Computed values

* Nb2WSi2 (P4/mbm), (100) surface, 9.8 Å film: SevenNet-0 (machine-learned potential) γ_surf 2.4 J/m^2
* IrBiP(001) surface (#14), 5.9 Å film: mBEEF (remark: doubtful: it includes the strain energy of another functional's geometry) γ_surf 1.1 J/m^2
* TaPd5Al4(110) surface (#123), 8.4 Å film: GGA-PBEsol γ_surf 1.6 J/m^2
* Ag3Cd2BiO6(010) surface (#12), 5.1 Å film: r²SCAN γ_surf 0.7 J/m^2
* Pt3In2Sb(010) surface (#63), 3.5 Å film: HSE (remark: doubtful: it includes the strain energy of another functional's geometry) γ_surf 0.8 J/m^2
* Pb3S2Se(010) surface (#15), 6.3 Å film: DFT-LDA (remark: doubtful: it includes the strain energy of another functional's geometry) γ_surf 0.8 J/m^2
* CaNiSi2 (Cmcm), (001) surface, 5.8 Å film: GGA-PBEsol γ_surf 1.4 J/m^2
* SrScPd2Al(100) surface (#119), 6.4 Å film: MACE-MPA-0 (machine-learned potential) γ_surf 1.0 J/m^2